ordered CdS0.8Te0.2 [I-4m2], (100)-oriented surface, 4.2 Å slab by HSE -> E_vac − E_VBM 5.75 eV
ordered ZnS0.75Te0.25 [R3m], (11-20)-oriented surface, 3.9 Å slab by r²SCAN -> E_vac − E_VBM 6.13 eV
Bi2Te2Se [P21/m], (010)-oriented surface, 8.7 Å slab by TM (remark: doubtful: the cells may differ in a second way, such as a distortion that only some of them made, so their differences needn't come from the stated change) -> E_vac − E_VBM 5.35 eV
Rb2LiAlF6 [P-3m1], (11-20)-oriented surface, 8.8 Å slab by GGA-PBEsol -> E_vac − E_VBM 7.27 eV
In2AsBi [I-42d], (110)-oriented surface, 9.2 Å slab by sX-LDA -> E_vac − E_VBM 4.81 eV
KSnFBr2 [P21/m], nanosheet, thickness of 2 layers by DFT-LDA -> E_vac − E_VBM 6.11 eV
Li2Ba2SbBi [P-6m2], (11-20)-oriented surface, 4.9 Å slab by r²SCAN -> E_vac − E_VBM 2.82 eV
HgGa2Se2 [C2/m], (010) surface, 5.6 Å film by r²SCAN -> E_vac − E_VBM 5.31 eV